a free-standing (201) slab of antipolar orthorhombic (Pbca) HfO2 with 8 cation layers (indexed on a 10.0 × 5.2 × 5.0 Å cell, bare) was studied in r2SCAN+rVV10 (remark: not checked against measurements; the k-mesh can miss a band edge), where its ionisation potential averaged over the two faces equals 6.11 eV, its electron affinity averaged over both surfaces equals 1.88 eV and its calculated band gap Eg (counting any surface states) equals 4.23 eV.

Within r2SCAN+rVV10, a free-standing (100) film of 6 cation layers cut from monoclinic (P21/c) ZrO2 (with 1 × (O replaced by 2 Cl) on each face per 28 Å² cell) (remark: not checked against measurements; the k-mesh can miss a band edge) is found to have an ionisation potential averaged over the two faces of 7.84 eV, an electron affinity averaged over both surfaces of 4.63 eV and a calculated band gap Eg (counting any surface states) of 3.21 eV.

an unsupported (100) thin film of brookite-phase TiO2 with 6 cation layers (indexed on a 9.2 × 5.4 × 5.1 Å cell, in-plane lattice relaxed, with areas as cut, bare) was studied in HSE06 on r2SCAN+rVV10 geometries (remark: this method missed its lab check; the k-mesh can miss a band edge), where its ionization energy (IE) from the bulk VBM to the mean vacuum level of the two faces equals 8.87 eV.

a free-standing (110) film of 4 cation layers cut from rutile (P42/mnm) GeO2 (2×1 cell, with 2 H2O taken up on each face per 36 Å² cell) was studied in r2SCAN+rVV10 (remark: not checked against measurements; sensitive to the arrangement of H; the k-mesh can miss a band edge), where its ionisation potential averaged over the two faces equals 7.17 eV, its electron affinity averaged over both surfaces equals 4.23 eV and its calculated band gap Eg (counting any surface states) equals 2.94 eV.